Relaxed structures from a DFT study of Li on In's site in InP (F-43m)

They can include metastable forms, forms that only their symmetry keeps from distorting, and reference structures, such as a clean host or a free molecule. Many lattices were held, and may come from another functional. Learned potentials proposed many of the starting structures, and made any amorphous part.

A supercell with the defect (31 In, 1 Li and 32 P atoms, charge -2), relaxed in r2SCAN:
64
Lattice="0 0 11.8134 0 11.8135 0 -11.8135 0 0" pbc="T T T"
In -5.918 -0.001 0.003
In -8.815 2.991 0.029
In -2.954 2.968 0.006
In -5.946 5.86 0.032
In -2.951 8.851 0.01
In -11.805 11.812 0.007
In -11.763 5.959 0.051
In -8.911 8.809 0.053
P -10.337 1.491 1.475
P -4.429 1.476 1.477
P -1.466 4.433 1.479
P -7.443 4.487 1.513
P -4.444 7.384 1.478
P -7.384 10.326 1.478
P -1.467 10.329 1.488
P -10.253 7.299 1.562
In -2.953 0.002 2.945
In -5.953 2.998 2.89
In -11.761 8.811 2.904
In -8.863 0.007 2.95
In -11.783 2.99 2.999
Li -8.835 5.864 2.979
In -2.955 5.914 2.953
In -5.948 8.827 3.001
P -7.388 1.499 4.426
P -1.483 1.475 4.427
P -4.451 4.437 4.423
P -10.299 4.486 4.371
P -7.447 7.34 4.366
P -1.464 7.385 4.432
P -10.335 10.327 4.43
P -4.429 10.342 4.425
In -5.921 0.011 5.891
In -8.925 2.997 5.863
In -2.966 2.969 5.89
In -11.781 5.859 5.867
In -5.954 5.97 5.86
In -8.813 8.827 5.865
In -2.954 8.859 5.897
In -11.811 11.812 5.897
P -10.336 1.473 7.387
P -4.434 1.481 7.38
P -7.391 4.436 7.363
P -1.483 4.433 7.384
P -10.336 7.383 7.368
P -4.429 7.383 7.384
P -7.386 10.341 7.382
P -1.474 10.334 7.388
In -5.924 2.968 8.848
In -2.956 0.008 8.859
In -11.808 2.967 8.86
In -8.862 5.914 8.857
In -2.953 5.915 8.859
In -11.805 8.849 8.86
In -5.916 8.86 8.86
In -8.868 11.808 8.86
P -7.387 1.473 10.33
P -1.472 1.479 10.342
P -10.335 4.433 10.347
P -4.43 4.433 10.329
P -7.382 7.386 10.348
P -1.469 7.373 10.345
P -10.327 10.326 10.346
P -4.426 10.334 10.341

A supercell with the defect (31 In, 1 Li and 32 P atoms, charge -2), relaxed in HSE06:
64
Lattice="0 0 11.8134 0 11.8135 0 -11.8135 0 0" pbc="T T T"
In -8.812 2.99 0.034
In -2.953 2.967 0.006
In -5.946 5.856 0.035
In -11.765 5.957 0.049
In -2.951 8.85 0.01
In -11.806 11.812 0.008
In -5.917 11.811 0.003
In -8.91 8.812 0.05
P -10.338 1.49 1.476
P -4.43 1.476 1.476
P -1.466 4.432 1.48
P -7.446 4.49 1.519
P -4.443 7.383 1.478
P -7.384 10.326 1.478
P -1.47 10.33 1.487
P -10.261 7.308 1.553
In -8.863 0.006 2.95
In -2.954 0.002 2.946
In -5.952 2.998 2.892
In -11.763 8.813 2.905
In -11.78 2.991 3.001
Li -8.841 5.884 2.974
In -2.953 5.914 2.954
In -5.947 8.826 3
P -7.388 1.497 4.425
P -1.482 1.475 4.427
P -4.448 4.436 4.423
P -10.294 4.489 4.369
P -7.444 7.341 4.368
P -1.463 7.385 4.433
P -10.334 10.327 4.43
P -4.429 10.342 4.425
In -5.922 0.009 5.891
In -8.922 2.997 5.861
In -2.963 2.968 5.891
In -11.778 5.857 5.868
In -5.953 5.966 5.86
In -8.812 8.826 5.866
In -2.954 8.858 5.897
In -11.81 11.811 5.897
P -10.336 1.475 7.385
P -4.435 1.481 7.379
P -7.391 4.436 7.364
P -1.482 4.433 7.385
P -10.336 7.383 7.369
P -4.43 7.382 7.383
P -7.386 10.34 7.384
P -1.475 10.334 7.387
In -5.924 2.967 8.849
In -2.956 0.007 8.857
In -11.807 2.966 8.861
In -8.861 5.913 8.858
In -2.955 5.913 8.859
In -11.805 8.849 8.861
In -5.916 8.856 8.861
In -8.868 11.809 8.859
P -7.388 1.473 10.33
P -1.473 1.478 10.341
P -10.334 4.432 10.348
P -4.43 4.432 10.33
P -7.382 7.384 10.35
P -1.471 7.373 10.343
P -10.329 10.328 10.344
P -4.426 10.334 10.339

A supercell with the defect (31 In, 1 Li and 32 P atoms, charge -2), relaxed in PBEsol:
64
Lattice="0 0 11.8134 0 11.8135 0 -11.8135 0 0" pbc="T T T"
In -8.813 2.989 0.029
In -2.953 2.967 0.006
In -5.945 5.859 0.03
In -2.951 8.85 0.01
In -11.806 11.811 0.008
In -5.917 11.811 0.003
In -11.761 5.958 0.052
In -8.912 8.808 0.055
P -10.337 1.492 1.476
P -4.429 1.475 1.477
P -1.464 4.432 1.48
P -7.453 4.497 1.516
P -4.446 7.382 1.478
P -7.383 10.324 1.479
P -1.466 10.326 1.489
P -10.243 7.287 1.571
In -2.953 0 2.945
In -5.953 3 2.883
In -11.759 8.809 2.901
In -8.863 0.005 2.95
In -11.783 2.988 3
Li -8.825 5.868 2.991
In -2.954 5.914 2.953
In -5.944 8.828 3.002
P -7.391 1.505 4.422
P -1.482 1.475 4.427
P -4.455 4.438 4.419
P -10.298 4.496 4.363
P -7.451 7.341 4.362
P -1.463 7.386 4.431
P -10.334 10.325 4.43
P -4.43 10.344 4.426
In -5.925 0.016 5.888
In -8.931 2.999 5.861
In -2.967 2.97 5.888
In -11.784 5.858 5.869
In -5.953 5.972 5.86
In -8.812 8.829 5.869
In -2.954 8.859 5.897
In -11.809 11.812 5.897
P -10.335 1.473 7.387
P -4.435 1.482 7.379
P -7.394 4.438 7.358
P -1.484 4.433 7.383
P -10.336 7.383 7.367
P -4.43 7.382 7.384
P -7.386 10.343 7.382
P -1.473 10.333 7.388
In -5.926 2.97 8.846
In -2.956 0.007 8.857
In -11.808 2.966 8.86
In -8.862 5.914 8.858
In -2.953 5.915 8.86
In -11.804 8.849 8.862
In -5.917 8.859 8.86
In -8.868 11.809 8.861
P -7.387 1.474 10.33
P -1.472 1.478 10.341
P -10.334 4.432 10.349
P -4.43 4.433 10.329
P -7.383 7.386 10.35
P -1.467 7.371 10.347
P -10.325 10.324 10.348
P -4.426 10.333 10.341

A supercell with the defect (31 In, 1 Li and 32 P atoms, charge -2), relaxed in RPBE:
64
Lattice="0 0 11.8134 0 11.8135 0 -11.8135 0 0" pbc="T T T"
In -5.916 -0.001 0.001
In -8.813 2.994 0.035
In -2.953 2.967 0.006
In -5.95 5.858 0.035
In -2.951 8.849 0.009
In -11.806 11.811 0.007
In -11.751 5.962 0.063
In -8.911 8.801 0.063
P -10.338 1.492 1.475
P -4.429 1.476 1.479
P -1.464 4.433 1.479
P -7.468 4.512 1.531
P -4.448 7.384 1.477
P -7.382 10.326 1.478
P -1.462 10.32 1.489
P -10.221 7.27 1.592
In -5.958 3.006 2.881
In -11.75 8.801 2.902
In -2.953 11.807 2.945
In -8.862 0.007 2.95
In -11.779 2.993 3
Li -8.823 5.866 2.992
In -2.956 5.915 2.951
In -5.952 8.824 3.003
P -10.283 4.511 4.345
P -7.466 7.323 4.348
P -7.391 1.507 4.423
P -1.482 1.475 4.425
P -4.456 4.439 4.419
P -1.463 7.386 4.431
P -10.334 10.326 4.43
P -4.434 10.34 4.427
In -5.926 0.016 5.888
In -8.933 3.006 5.855
In -2.968 2.97 5.886
In -11.779 5.857 5.864
In -5.959 5.973 5.856
In -8.81 8.824 5.862
In -2.953 8.859 5.897
In -11.811 11.812 5.896
P -10.336 1.477 7.384
P -4.436 1.483 7.378
P -7.395 4.438 7.358
P -1.482 4.433 7.381
P -10.337 7.384 7.365
P -4.431 7.381 7.382
P -7.387 10.341 7.381
P -1.473 10.334 7.388
In -5.928 2.971 8.845
In -2.958 0.008 8.855
In -11.809 2.967 8.861
In -8.864 5.914 8.858
In -2.953 5.915 8.861
In -11.804 8.849 8.862
In -5.916 8.859 8.86
In -8.87 11.809 8.861
P -7.389 1.476 10.331
P -1.473 1.477 10.34
P -10.335 4.432 10.35
P -4.433 4.433 10.332
P -7.383 7.386 10.349
P -4.425 10.333 10.34
P -1.462 7.369 10.351
P -10.324 10.321 10.352
